Simulation summary

formula & symmetry & functional & formation energy [eV/atom] \\
\hline
Na$_2$Bi & #71 & r²SCAN+rVV10 & -0.41 \\